Simulation summary

PBEsol gives TaVO$_5$ [Cm] a formation energy of -2.59 eV per atom.

PBE predicts that ordered Mg$_{0.5}$Zn$_{0.5}$SnO$_3$ [R3] (remark: doubtful: it includes the strain energy of another functional's geometry) has a formation energy of -1.78 eV per atom.

LDA predicts that HFeS$_2$ [Cmcm] (remark: doubtful) has a formation energy of -0.46 eV per atom.

PBE predicts that Zr2Ti4NbN7 [R-3m] has a formation energy of -1.61 eV per atom.

LDA predicts that Sc$_4$AsN$_3$ [Cm] has a formation energy of -1.86 eV per atom.

r2SCAN predicts that ordered Mg$_{0.1}$Cd$_{0.1}$Hg$_{0.8}$Se [P3m1] has a formation energy of -0.40 eV per atom.

PET-MAD-S 1.6 (machine-learned potential) predicts that TiSiS$_2$ [Pmm2] (remark: doubtful: it includes the strain energy of another functional's geometry) has a formation energy of -0.73 eV per atom.

optB88-vdW gives NiFe [P4mm] (Cmm2 starting geometry) (remark: doubtful: it includes the strain energy of another functional's geometry) a formation energy of -0.02 eV per atom.

SevenNet-l3i5 (machine-learned potential) gives CaLaSn$_2$O$_6$ [R32] a formation energy of -2.25 eV per atom.

PBE predicts that CdIBr [P4/nmm] has a formation energy of -0.47 eV per atom.

r2SCAN gives FeCoNi$_2$ [R$\bar{3}$m] (remark: doubtful: it includes the strain energy of another functional's geometry) a formation energy of 0.01 eV per atom.

PBEsol gives BaPbTi$_2$O$_6$ [Pmm2] a formation energy of -2.82 eV per atom.